compound & symmetry & system & theory & remark & result \\
\hline
splitting of CCCHCHCC* into co-products CHCHCC* and C2* on the (321) face of molybdenum & - & - & harmonic transition-state theory on r2SCAN+rVV10//rev-vdW-DF2 & the same calculation in rev-vdW-DF2 missed its lab check on barriers & log10 of the forward rate constant in s⁻¹ at 200 °C 3.8; log10 of the forward rate constant in s⁻¹ at 300 °C 5.4; log10 of the forward rate constant in s⁻¹ at 400 °C 6.5; log10 k_b (s⁻¹ per site, unit coverages) at 300 °C -0.3 \\
α-cristobalite SiO2(101) with single silanols (one OH per surface Si) at 4.9 per nm² & - & reaction O-Si(nPr)Cl2* + H2O → O-Si(nPr)Cl(OH)* + HCl (co-reactant's ligand exchange; following O-H* + Si(nPr)Cl3 → O-Si(nPr)Cl2* + HCl; the grafted Si is bonded to one O of the surface), periodic surface cell, 1.63 nm² & transition-state theory on r2SCAN+rVV10 & this method missed its lab check on barriers & log10 r (r in s⁻¹ per free site), from the gas phase at 1 Torr and 100 °C -0.3; log10 r (r in s⁻¹ per free site), from the gas phase at 1 Torr and 200 °C 0.1; log10 r (r in s⁻¹ per free site), from the gas phase at 1 Torr and 300 °C 0.4; log10 r (r in s⁻¹ per free site), from the gas phase at 1 Torr and 400 °C 0.6; log10[k(100 °C)/s⁻¹], starting from the adsorbed state 3.0; log10[k(200 °C)/s⁻¹], starting from the adsorbed state 4.9 \\
amorphous In-Ga-Zn oxide (In:Ga:Zn = 1:3:6) & - & Zn atom (neighbours O at 1.93, 1.95, 1.98 and 2.16 Å; nearest metal Ga at 2.76 Å; 4.8 Å from the defect) at an O vacancy (charge +1; the missing O was bonded to 2 Ga and 2 Zn; nearest metals Ga at 1.8 Å, Zn at 2.2 Å, Zn at 2.4 Å, Ga at 3.0 Å and Zn at 3.1 Å) & LAK on r2SCAN geometries & not checked against measurements; a learned potential made the glass; it may ionize in a larger cell; the isotropic part lacks core polarization; this form is never the stable one in HSE06 & isotropic part of the ⁶⁷Zn hyperfine interaction 31.8 MHz; smallest-magnitude principal value of the ⁶⁷Zn hyperfine tensor 30.1 MHz; intermediate-magnitude principal component of the zinc-67 hyperfine interaction 31.4 MHz; ⁶⁷Zn hyperfine principal value (largest in magnitude) 34.0 MHz \\
CH3C(C)CH(a) → CH3C(C)C(a) + H(a) on the Ru(0001) facet & - & - & optB88-vdW//rev-vdW-DF2 & not checked against measurements & reaction energy at infinite separation of the adsorbed species 0.16 eV \\
amorphous InGaZnO4 & - & O atom (bonded to 2 In, 1 Ga and 1 Zn at 1.96 to 2.23 Å), pristine, quenched model 2 & HSE06 on r2SCAN geometries & such values missed their lab check; a learned potential made the glass & C_Q (e²qQ/h) of ¹⁷O 2.31 MHz \\
unsupported (001) nanosheet of 6 cation layers taken from the θ polymorph of Al2O3 (C2/m) & - & orientation referred to a 11.8 Å × 2.9 Å × 5.6 Å cell, in-plane strain ε_xx = ε_yy = +2%, uncovered faces & HSE06 on r2SCAN+rVV10 geometries & not checked against measurements; the k-mesh can miss a band edge & average bulk-based EA of the two surfaces 4.21 eV \\
single In interstitial in low-density amorphous SiO2 & - & average of the lowest-energy sites of the cells & r2SCAN+rVV10 on r2SCAN geometries & not checked against measurements; the glass is a bond-switching model & (+/0) level relative to the valence band maximum 4.79 eV \\
GaO(OH) → GaO + OH (gas phase) & - & - & CCSD(T)//ωB97X-D3(BJ) & not checked against measurements & 0 K bond dissociation energy 3.85 eV \\
Zr(MeCp)2 adsorbed on Si-terminated ZrSi2(021) (axes c < a < b) & - & - & optB88-vdW//rev-vdW-DF2 & the same calculation in rev-vdW-DF2 missed its lab check & ΔE_f (vs. Zr(s), CH4(g), H2(g)) 8.74 eV \\
TiN & Fm-3m & free-standing 0.42 nm thick (100) film, 2 atomic layers, 300 K, current along [001] & RPBE on rescaled r2SCAN geometries & not checked against measurements & Sharvin conductance per unit width with E_F shifted by -0.2 eV 6.37 G₀/nm; Sharvin conductance per unit width with E_F shifted by -0.1 eV 6.06 G₀/nm; Sharvin conductance per unit width with E_F shifted by +0.1 eV 8.29 G₀/nm; Sharvin conductance per unit width with E_F shifted by +0.2 eV 9.22 G₀/nm \\
p(2×2)-O/Ir(111) (0.25 ML, fcc hollow) & - & C atom (in C2H5; bonded to 3 H and C) of reacted ZnEt2 (split into C2H5Zn (on Ir) and C2H5 (on Ir)), coverage 0.98 × 10¹⁴ cm⁻² & RPBE ΔSCF on r2SCAN+rVV10 geometries & its lab check passed, but had no case like this; other products may be lower & C 1s binding energy (referenced to the Fermi level, calibrated to one measured line) 283.43 eV \\
gaseous GaMe(OEt) & - & name: ethoxo(methyl)gallium & ωB97M-V without VV10//ωB97X-D3(BJ) & - & total dipole moment 0.95 D \\
surface-hydroxylated m-HfO2(-111) (2.3 OH_t and 2.3 OH_br per nm²) & - & surface Hf atom (bonded to 6 O, and to O of the adsorbate; 1.8 Å below the adsorbate-free surface's top heavy atom; one of 2 alike) beside the adsorbed product of the step OH* + CF3COOH → O2CCF3* + H2O, coverage 0.76 × 10¹⁴ cm⁻² & r2SCAN on r2SCAN+rVV10 geometries & the product may have lower forms & net Bader charge of the hafnium atom in the ground state 2.67 e; Bader charge of Hf with the core hole (hole charge included) 2.81 e \\
GaAs & F-43m & silicon on the arsenic sublattice at the As core of a vacancy-type Frank partial, 1/3⟨111⟩ partial dislocation, line along ⟨110⟩, fault in the (111) plane, core configuration of lowest energy found, periodic images of the defect 16.0 Å apart along the line & HSE06 on r2SCAN geometries & the same calculation in r2SCAN missed its lab check in Si; includes the potential of a charged line, which depends on the cell & dislocation binding energy for a Fermi level 0.26 eV above the valence band maximum, positive if attractive 0.99 eV; dislocation binding energy for a Fermi level 1.22 eV above the valence band maximum, positive if attractive 0.58 eV \\
3C-SiC & - & nickel interstitial defect (Ni_i), neutral point defects, number density 1·10²⁰ cm⁻³ & HSE06 (partly with r2SCAN force constants) + T-matrix and Boltzmann transport & the same calculation in r2SCAN missed its lab check; may not be converged in the phonon mesh & lattice thermal conductivity κ_L at 300 K for a boundary mean free path of 20 nm 32.5 W/m·K; lattice thermal conductivity κ_L at 300 K for a boundary mean free path of 100 nm 75.3 W/m·K; lattice thermal conductivity κ_L at 300 K for a boundary mean free path of 1000 nm 126 W/m·K \\
the reaction Al(Me-amd)(CH3)* → Al(Me-amd)* + CH3* on Co(0001) & - & Me-amd: N,N'-dimethylacetamidinate & harmonic transition-state theory on rev-vdW-DF2 & this method missed its lab check on barriers & log10 of the forward rate constant in s⁻¹ at 200 °C -4.6; log10 of the forward rate constant in s⁻¹ at 300 °C -2.1; log10 of the forward rate constant in s⁻¹ at 400 °C -0.3; log10 k_b (s⁻¹ per site, unit coverages) at 300 °C -3.8 \\
rhombohedral YOF & R-3m & boron on the fluorine site (B_F), μ_i = μ_i(pure element) for every species & r2SCAN with HSE06 band edges & an unsure finite-size correction; not checked against measurements & midgap formation energy 6.97 eV; q minimizing the formation energy E_f(q) at E_F = E_g/2 above the VBM 4 e \\
(Mg, Ta)-codoped GaN in the rocksalt structure (25% and 12.5% of cation sites, respectively) & - & fully relaxed Ga30Mg12Ta6N48 supercell, one special quasi-random structure & r2SCAN+rVV10 & this method missed its lab check & energy referenced to the wurtzite polymorph 372.5 meV per formula unit \\
Al3Sc & Pm-3m & nickel on an aluminum site at an antiphase domain boundary lying on (111), R = 1/2[1-10] & r2SCAN (VASP) & - & net atomic charge of Ni from Bader analysis, site nearest the fault plane -1.2 e; closest nickel–aluminum contact at the position nearest the plane of the fault 2.702 Å; distance of the Ni atom from its nominal position when occupying the site nearest the fault plane 0.08 Å; Bader charge on Ni in the bulk-like region far from the fault -1.1 e; minimum Ni–Al distance far from the fault plane 2.765 Å; off-center displacement of Ni far from the fault 0.01 Å \\
clean W(110) & - & reaction Mo(NtBu)2(NMe2)2 → Mo(NtBu)(NMe2)2* + NtBu* (Mo(NtBu)2(NMe2)2 = bis(tert-butylimido)bis(dimethylamido)molybdenum), lateral cell area 1.48 nm², under 10 Pa of gas & transition-state theory on r2SCAN+rVV10 & this method missed its lab check on sticking probabilities; other bonds change too; the saddle covers only part of the step; with estimated vibrations & log10 of the first-order pre-exponential factor for reaction of the adsorbed species in s⁻¹ at 250 °C 14.0; common logarithm of the forward reaction rate coefficient (per second, from the adsorbed state) at 250 °C 10.3 \\
a free-standing (-111) film of 5 cation layers cut from monoclinic (P21/c) ZrO2 & - & with 1 HF taken up on each face per 44 Å² cell & r2SCAN+rVV10 & not checked against measurements & average bond length of surface F bonded to 1 cation 2.07 Å; average Bader charge of surface F bonded to 1 cation -0.79 e; ⟨M–O⟩ bond length of 3-coordinated surface O atoms 2.14 Å; average q_Bader of surface O bound to 3 cations -1.32 e; ⟨M–O⟩ bond length of 4-coordinated surface O atoms 2.19 Å; average q_Bader of surface O bound to 4 cations -1.35 e \\
the Σ3 (112)[1-10] symmetric tilt grain boundary in rock-salt TaC & - & - & r²SCAN & - & radius of the largest interstitial hole, to the nearest nucleus 2.01 Å \\
bare β-Si3N4(10-10) & - & - & r2SCAN on r2SCAN+rVV10 geometries & - & ε_∞,zz at the centre of a thin slab (z along the slab normal) 4.0 \\
Si & - & manganese at a substitutional site (Mn_Si), charge -1, spin 2, about Cs symmetry, nucleus: Mn with 4 Si at 2.43 to 2.47 Å, part of the defect and with the most spin & DD-PBE0 on HSE06 geometries & may be spin-contaminated & local spin population from Voronoi analysis 4.014 electrons \\